DFT results

KTaP2O6(P2O7) in P212121, H interstitial defect (H_i) | r²SCAN with HSE06 band edges | emission width at 300 K (hole capture at charge 0) 0.81 eV